DFT results

Formula  Symmetry  Theory  Result
tetragonal Cd3SSe2  I-4m2, No. 119  r2SCAN  heat of formation -0.78 eV atom⁻¹
triclinic TlTeS  P1, No. 1  HSE12+SOC  theoretical E_gap 1.78 eV